Simulation summary

With DFT (PBE), we obtain for VTiO4 [I-4m2] a softest optical mode frequency at q = 0 (negative if unstable) of 52.69 cm⁻¹. Calculations on ZnSnPAs [Pmm2] with revPBE+D3(BJ) yield a softest optical mode frequency at q = 0 (negative if unstable) of 56.53 cm⁻¹. Calculations on Cu3Au-type InLa3 (-2% biaxial strain in the (110) plane) with MACE-MPA-0 (machine-learned potential) yield a softest optical mode frequency at q = 0 (negative if unstable) of 37.19 cm⁻¹. Calculations on AlGa3In2N6 [P3m1] with SevenNet-l3i5 (machine-learned potential) yield a softest optical mode frequency at q = 0 (negative if unstable) of 53.57 cm⁻¹. With rev-vdW-DF2, we obtain for HfTiS4 [P-3m1] a softest optical mode frequency at q = 0 (negative if unstable) of 32.77 cm⁻¹. Calculations on GeHf2O6 [C2] with MACE-MPA-0 (machine-learned potential) yield a softest optical mode frequency at q = 0 (negative if unstable) of 82.51 cm⁻¹. Calculations on Zn5Se2Te3 [R3m] with PET-OMAD-S (machine-learned potential) yield a softest optical mode frequency at q = 0 (negative if unstable) of 29.95 cm⁻¹. With DFT (PBE), we obtain for Li2PtGa [F-43m] a softest optical mode frequency at q = 0 (negative if unstable) of 143.5 cm⁻¹. Calculations on L12 InMg3 [Pm-3m] with DFT (PBE) yield a softest optical mode frequency at q = 0 (negative if unstable) of 121.6 cm⁻¹. With GFN1-xTB (tight binding), we obtain for ZrSi5N8 [Pm] a softest optical mode frequency at q = 0 (negative if unstable) of 65.00 cm⁻¹. With MACE-MPA-0 (machine-learned potential), we obtain for InBPSb [R3m] (at 3 GPa) a softest optical mode frequency at q = 0 (negative if unstable) of 63.79 cm⁻¹. Calculations on c-ZrO2 with PET-OMat-S (machine-learned potential) yield a softest optical mode frequency at q = 0 (negative if unstable) of 224.2 cm⁻¹. With GFN1-xTB (tight binding), we obtain for GaInN2 [Pmc21] a softest optical mode frequency at q = 0 (negative if unstable) of 68.92 cm⁻¹. Calculations on Y2Te2S [R-3m] with DFT-LDA yield a softest optical mode frequency at q = 0 (negative if unstable) of 55.15 cm⁻¹. Calculations on 2H-WSe2 (-3% biaxial strain in the (0001) plane) with PBE+D3(BJ) yield a softest optical mode frequency at q = 0 (negative if unstable) of 28.19 cm⁻¹ and a ⟨ε∞⟩ of 13.25. Calculations on CrFeZnIn [P4mm] with SevenNet-0 (machine-learned potential) yield a softest optical mode frequency at q = 0 (negative if unstable) of 87.04 cm⁻¹.